r2SCAN gives Zn2GaO2(BO3) in Pbam, no. 55 a theoretical density of 5.64 g/cm3, an energy relative to competing phases of 35 meV atom⁻¹ and a cohesion energy of 4.94 eV atom⁻¹.